Calculated properties

## Ga₉In₂YN₁₂ (P1, triclinic), neutral Ga-site vacancy (site 4 of 9), 24-atom cell
DFT-r2SCAN results
M_tot per cell: 3 μB
maximum site-projected spin moment: 0.605 μB